Computed values

Formula; Symmetry; Theory; Remark; Result
WPtHg; P4/nmm; rev-vdW-DF2; -; N(E) within ~0.2 eV of EF 0.476 states/eV per atom
triclinic LiBr2; P-1, No. 2; r²SCAN50; -; theoretical energy band gap 5.69 eV
tetragonal Na2CaMgAs2; P-4m2, No. 115; TPSSh; -; theoretical energy band gap 1.63 eV
hexagonal Pd5Cu; P-62m, No. 189; HSE06; doubtful; N(E) within ~0.2 eV of EF 1.313 states/eV per atom